Pd1 Zn1 Zr2 in P4/mmm, #123
functional: PET-OMat-S (machine-learned potential)
remark: without LO-TO splitting
top optical phonon: 186 cm-1

Pb2HfTiO6 in Amm2
functional: DFT-PBE
calculated band gap: 2.3 eV